O at the Σ17 (410)[001] symmetric tilt grain boundary in fcc Cu, interstitial impurity, 3.79 impurity atoms per nm²
functional: r2SCAN + Landauer transport
remark: this method missed its lab check on pure metals' clean boundaries; may not be converged
added area-specific resistance vs. the undoped boundary: 0.537 fΩ m²
resistance-area product: 0.666 fΩ m²
average probability of electron reflection: 43.1 %
areal Landauer conductance: 0.6467 ×10¹⁵ S/m²

LiRh₃ (Imm2), structure optimized with r2SCAN, axes chosen so that b > c > a
functional: r2SCAN
a-axis ρ₀λ figure of merit in the constant-mean-free-path approximation: 4.65 ×10⁻¹⁶ Ω m²
ρλ along the b axis at constant λ: 9.92 ×10⁻¹⁶ Ω m²
ρ₀λ product along c (constant mean free path approximation): 6.87 ×10⁻¹⁶ Ω m²
constant-mean-free-path ρλ (harmonic mean over the three principal axes): 6.50 ×10⁻¹⁶ Ω m²

elementary step SiBr* + H* → HBr* + Si* on TaSi₂(101̄2) with Si termination
functional: rev-vdW-DF2
remark: not checked against measurements
energy change of the surface reaction, each species adsorbed on its own: 1.39 eV

C (Fd-3m), Ag migration by the interstitial mechanism, path: the lowest for long-range travel, charge 0
functional: r2SCAN
remark: a change of spin could lower the barrier; a rival form or path lies close; this method missed its lab check
migration volume ΔV_m = ∂E_m/∂P: 0.5 Å3
strain derivative of the migration barrier for biaxial strain in the (001) plane (tensile positive), minimum over orientations: -114 meV/%
strain derivative of the migration barrier for biaxial strain in the (001) plane (tensile positive), maximum over orientations: 149 meV/%
minimum strain derivative of the migration barrier over orientations, uniaxial stress along [110] (tensile strain positive): -142 meV/%
max. dE_m/dε over orientations (uniaxial stress ∥ [110], tensile ε > 0): 289 meV/%

amorphous oxide with a metal composition of In:Ga:Zn = 5:1:6, O atom (neighbours Zn at 1.90 Å (which has 4 O), Zn at 1.91 Å (4 O), Zn at 1.98 Å (4 O)), defect-free quenched configuration #3, spectral broadening 1 eV, measured ZnO peak used as the energy calibration standard
functional: r2SCAN with half a core hole
remark: such values missed their lab check; a learned potential made the glass
rising-edge energy at 0.25 Mb in the O K-edge absorption spectrum: 531.62 eV
intensity-weighted mean energy of the O K-edge absorption (528–548 eV): 538.44 eV
1st peak energy in O K-XANES (of 3 peaks): 533.7 eV
energy of the 2nd of 3 peaks in the O K-edge XANES: 536.0 eV
E_peak (O K-edge absorption, peak 3 of 3): 543.7 eV

amorphous In-Ga-Zn oxide (In:Ga:Zn = 4:1:1), O atom (bonded to 2 In and 2 Ga; 3.10 Å from the defect) at interstitial H (charge -1; as a hydroxyl; nearest metals In at 2.4 Å, In at 2.5 Å, In at 2.8 Å, In at 2.9 Å and In at 2.9 Å)
functional: LAK on r2SCAN geometries
remark: such values missed their lab check; a learned potential made the glass; it may ionize in a larger cell; metals trap two of the electrons, and in HSE06 such forms are almost never as stable as charge +1; includes a lasting rearrangement of the glass
¹⁷O C_Q: -1.63 MHz

non-crystalline Ga₂O₃, O atom (bonded to 3 Ga; 3.04 Å from the defect) at an O vacancy holding two H (charge +2; as one H on metal and a hydroxyl; the missing O was bonded to 3 Ga; nearest metals Ga at 1.8 Å, Ga at 1.8 Å, Ga at 2.6 Å, Ga at 3.1 Å and Ga at 3.5 Å)
functional: r2SCAN
remark: not checked against measurements; a learned potential made the glass; without the cell's charged background, about 0.2 eV higher per unit of positive charge; with the core hole its sign may differ
initial-state chemical shift of the O 1s binding energy from its mean in the defect-free film: 0.82 eV
ΔE_B(O 1s, initial state) with respect to the same site in the defect-free cell: 0.08 eV

the gas-phase reaction TiI4 + H2 → TiHI3 + HI
functional: transition-state theory on ωB97M-V//PBE0-D3(BJ)
remark: not checked against measurements
common logarithm of the pseudo-unimolecular rate constant in s⁻¹ at 200 °C with the co-reactant at 100 Pa: -12.5
common logarithm of the pseudo-unimolecular rate constant in s⁻¹ at 300 °C with the co-reactant at 100 Pa: -9.4
common logarithm of the pseudo-unimolecular rate constant in s⁻¹ at 400 °C with the co-reactant at 100 Pa: -7.3

SiH₂I_ads → SiHI_ads + H_ads on silicon-terminated Mo₃Si(110)
functional: RPBE//rev-vdW-DF2
remark: not checked against measurements
energy change of the surface reaction, each species adsorbed on its own: 0.08 eV

CoSi₂ (Fm3̄m), solute Li atoms, element-rich limits at μ_i = μ_i(pure element) or where a vacancy formation energy reaches zero, other compounds neglected
functional: RPBE on r2SCAN geometries
remark: not checked against measurements
Q_int (equilibrium, Co-rich, from the most stable site): 2.41 eV
Q_int (equilibrium, Si-rich, from the most stable site): 2.41 eV

otherwise H-covered Si(001)-2×1, with one Sn atom in the nearest like top site that isn't bonded to the site, reaction SiHCl3(g) → SiHCl2* + Cl* (dissociative adsorption) at the two atoms of one dimer (bare Si and bare Si), 2.36 nm² cell
functional: r2SCAN+rVV10
TS distance between the two Si atoms that become bonded: 3.10 angstrom
transition-state interatomic distance of the Cl–Si bond made in the reaction: 2.42 angstrom
TS bond length of the Si–Cl bond that is cleaved: 2.16 angstrom
minimum possible magnitude of the imaginary frequency at the saddle point: 100 cm-1

Pt₂Si (I4/mmm), point defect Siᵢ
functional: r2SCAN
remark: not checked against measurements
effective E_f of the defect in stoichiometric material at 300 °C: 3.11 eV

amorphous Ga-Zn-O with Ga:Zn = 2:1, Ga atom (bonded to 5 O; to 4 O without the defect; 3.83 Å from the defect) at an O vacancy holding one H (charge +1; as H on metal; the missing O was bonded to 2 Ga and 1 Zn; nearest metals Ga at 1.8 Å, Zn at 2.0 Å, Ga at 2.5 Å, Zn at 3.1 Å and Ga at 3.3 Å)
functional: r2SCAN
remark: such values missed their lab check; a learned potential made the glass
⁷¹Ga NMR quadrupolar coupling parameter C_Q: -13.2 MHz
η_Q: 0.18

2H-WS₂, point defect Bᵢ
functional: r2SCAN+rVV10
remark: the spin is unsure; a lower state may be missing
number of unpaired spins in charge state +1: 0.0
number of unpaired spins in charge state 0: 1
number of unpaired spins in charge state -1: 0.0
local magnetic moment on the B atom in charge state 0, within its PAW sphere: 0.05 μB

amorphous In-Ga-Zn oxide (In:Ga:Zn = 1:1:2), In atom (neighbours O at 2.10, 2.13, 2.15, 2.16 and 2.18 Å; nearest metal Ga at 2.99 Å; 3.16 Å from the defect) at interstitial H (charge 0; as H on metal; nearest metals Zn at 1.7 Å, Zn at 1.7 Å, Ga at 2.7 Å, Zn at 3.1 Å and In at 3.2 Å)
functional: r2SCAN
remark: a learned potential made the glass; the structure isn't a minimum in HSE06; this form is never the stable one in HSE06
atomic s spin population ρ_s in the PAW sphere: -0.002 electrons
p spin population ρ_p inside the atom's PAW sphere: -0.003 electrons
spin-up minus spin-down d occupation in the atom's PAW sphere: 0.001 electrons

Ru(CH₃)Cl(CO)₃(a) + H(a) → RuCl(CO)₃(a) + CH₄(a) on RuAl(100) (Al-terminated)
functional: harmonic transition-state theory on rev-vdW-DF2
remark: this method missed its lab check on barriers
log10(k_f/s⁻¹) at 200 °C, per site at unit coverages: 2.2
log10(k_f/s⁻¹) at 300 °C, per site at unit coverages: 4.1
log10(k_f/s⁻¹) at 400 °C, per site at unit coverages: 5.4
log10(k_rev/s⁻¹) at 300 °C, per site at unit coverages: -6.3

surface step MoO₂I₂* + Si* → MoO₂I* + SiI* on the (110) face of molybdenum
functional: r2SCAN+rVV10//rev-vdW-DF2
remark: the same calculation in rev-vdW-DF2 missed its lab check
barrier height from the separately adsorbed reactants: 1.54 eV

polar orthorhombic (Pca21) ZrO2 with Y on 6.25% of the cation sites and compensating vacancies on 1.56% of the O sites, clamped to the polar phase's (111) plane at +1% biaxial strain, in its own lowest orientation, one quasi-random Zr30Y2O63 cell
functional: HSE06 on r2SCAN+rVV10 geometries
remark: not checked against measurements
energy difference from the polar Pca2_1 film, E − E_film(Pca2_1): 0.0 meV per formula unit

amorphous TiO₂ with 4.1×10¹⁴ OH/cm², reaction O-[C6H11]* + HfCl4 → O-HfCl3* + [C6H11]Cl at a full inhibitor layer of 3-hexyne (bound by hexyne + H* → C6H11*; 2.7 per nm²), surface cell area 1.46 nm²
functional: rev-vdW-DF2//r2SCAN+rVV10
remark: not checked against measurements; one patch of a glass that a learned potential made
reaction energy from the separated reactants to the adsorbed products: -0.76 eV
ΔE_rxn (separated reactants → separated products): -0.30 eV

reaction SiHCH₃* → CH₃* + SiH* on Si-terminated MnP-type RhSi(011) (axes b < a < c)
functional: harmonic transition-state theory on RPBE//rev-vdW-DF2
log10(k_1/s⁻¹), forward step, T = 200 °C: 3.1
log10(k_1/s⁻¹), forward step, T = 300 °C: 4.7
log10(k_1/s⁻¹), forward step, T = 400 °C: 5.9
log10(k_rev/s⁻¹) at 300 °C, per site at unit coverages: 3.3

amorphous InGaZnO4 of low density (4.75 g/cm³), In atom (neighbours O at 2.04, 2.11, 2.13, 2.16 and 2.20 Å; nearest metal In at 3.18 Å), defect-free, quenched sample 6
functional: r2SCAN ΔSCF
remark: not checked against measurements; a learned potential made the glass
core-electron binding energy shift ΔCEBE of In 3d from the In mean in the defect-free film: -0.06 eV

gas-phase dissociative ionization e⁻ + Hf(OiPr) → Hf⁺ + OiPr + 2 e⁻
functional: PBE0-D3(BJ)//ωB97X-D3(BJ)
remark: not checked against measurements; an atom's spin-orbit lowering may be too small
thermochemical onset at 0 K: 11.76 eV

hydrogen-terminated 4H-SiC(0001) surface with one H bonded to each topmost Si, reaction Si-H* + MoO2Cl2 → Si-(MoO2Cl2·H)*, 0.98 nm² periodic slab, gas held at 10 Pa
functional: transition-state theory on HSE06-D3(BJ)//r2SCAN+rVV10
remark: r2SCAN+rVV10 missed its lab check on sticking probabilities; on the hexagonally stacked one of this polytype's two terraces
activation energy of the reaction from the adsorbed state, from the local Arrhenius slope at 250 °C: 1.01 eV
log10 of the surface reaction rate constant relative to the adsorbed state, k in s⁻¹, T = 250 °C: 1.8
log10 of the back-reaction rate constant in s⁻¹ at 250 °C: -2.5
log10 of the gross forward rate per site in s⁻¹ at 250 °C, not corrected for the reverse reaction: -6.5

Σ67 (337)[1-10] symmetric tilt grain boundary in diamond-cubic Si
functional: PBEsol
remark: not checked against measurements; a lower structure may exist; may depend on the cell's size
grain boundary energy: 0.532 J/m²

the gas-phase dissociation Mg(NCO)2 → Mg(NCO) + NCO
functional: ωB97M-V//ωB97X-D3(BJ)
remark: not checked against measurements
bond dissociation energy at 0 K: 4.79 eV

gaseous Co(dmamp)3, dmamp: 1-dimethylamino-2-methyl-2-propoxo
functional: PBE0-D3(BJ)
remark: a ground state's spin is unsure
dipole moment: 0.81 D
HOMO level: -5.94 eV
theoretical HOMO/LUMO gap, ΔE_H-L: 3.92 eV
ZPE correction to the electronic energy: 1578.2 kJ mol⁻¹
standard-state entropy at 298 K: 817 J/(mol K)
harmonic wavenumber of the strongest infrared band: 3007 cm-1

Y-doped wurtzite AlN with Y on 16.7% of cation sites, film orientation (0001), +1% biaxial strain, single quasi-random Al₄₀Y₈N₄₈ supercell, lowest unconstrained path located for switching 48 formula units
functional: r2SCAN+rVV10
remark: not checked against measurements
ferroelectric switching barrier: 61.7 meV per formula unit

second transition state in the aqueous oxidation of the Si-H bond of Si(SiH3)(PH2)(OH)-H (a cluster model of silicon with phosphorus) by HO2⁻, 3 further explicit waters, etchant at 1 mol/L, multistep oxidation; at this point: H-O forms, Si-H breaks, O-O breaks and H transfer
functional: ωB97M-V/SMD//B3LYP-D4
remark: probably too high, as this functional overestimates saddles with a long O-O bond
Si(central)–H(leaving) Wiberg index: 0.53
charge of the central Si in Knizia's intrinsic atomic orbital scheme: 1.02 e
q_IAO(leaving H): -0.18 e

amorphous In-Ga-Zn oxide (In:Ga:Zn = 2:1:1), O atom (bonded to 2 In and 1 Ga; 2.68 Å from the defect) at an O vacancy (charge 0; the missing O was bonded to 1 In, 1 Ga and 2 Zn; nearest metals In at 1.5 Å, Ga at 1.8 Å, Zn at 1.8 Å, Zn at 2.8 Å and Ga at 3.7 Å)
functional: r2SCAN
remark: such values missed their lab check; a learned potential made the glass
¹⁷O C_Q: 4.06 MHz
η_Q: 0.67

clean W(110), reaction W(CO)6 → W(CO)5* + CO*, surface cell area 1.13 nm²
functional: r2SCAN+rVV10
remark: other bonds change too
d_TS(W–C) of the bond cleaved in the reaction: 2.61 angstrom
lower bound on the saddle-point imaginary frequency: 59 cm-1
ΔE_ZPE of the transition state with respect to the isolated reactants: -0.11 eV

free-standing (011) slab of polar orthorhombic (Pca21) HfO₂ with 8 cation layers, polar axis along c, 1 HCl adsorbed on each surface per 37 Å² cell
functional: r2SCAN on r2SCAN+rVV10 geometries
remark: not checked against measurements; includes the effect of the field from its faces' net charge; it may have no barrier to the lower form; rough, as the bare film leaves this phase; only metastable
average adsorption energy E_ads per HCl molecule, referenced to the clean slab (negative if favourable): -1.485 eV

CoCp2 adsorbed on hydroxylated α-Al2O3(0001), with 15.3 bridging OH per nm², adsorbed as the whole molecule, 0.73 per square nanometre
functional: HSE06-D3//r2SCAN+rVV10
remark: not checked against measurements
adsorption energy, defined as E(adsorbate/surface) − E(surface) − E(free adsorbate): -0.83 eV